According to DFT-LDA, Ba3SrCu2O6 (C2) (remark: doubtful: it includes the strain energy of another functional's geometry) has an excess enthalpy over a mechanical mixture of Immm Ba2CuO3 and Immm Sr2CuO3 of 18.81 meV/atom.